reaction Cu(hfac)(cod)* → Cu(cod)* + hfac* on Al/Cu-terminated θ-CuAl2(101), cod: 1,5-cyclooctadiene, hfac: hexafluoroacetylacetonate
functional: harmonic transition-state theory on rev-vdW-DF2
remark: this method missed its lab check on barriers; the surface itself rearranges; it probably has a faster way to split
log10 of the reverse rate constant in s⁻¹ at 300 °C, per site at unit coverages: 5.5

formation of [Pt(C2H3O2)2(H2O)2] from [Pt(C2H3O2)(H2O)3]⁺ and C2H3O2⁻ in aqueous solution with loss of H2O, ligand, in any protonation state: acetate
functional: ωB97M-V/SMD//B3LYP-D4 with 12 explicit outer waters plus a DLPNO-CCSD(T) correction found without them
remark: the same calculation in ωB97M-V/SMD missed its lab check; the method's mean absolute error on like measurements is 2.3 log units
log10 of the complex formation constant at 25 °C: 3.5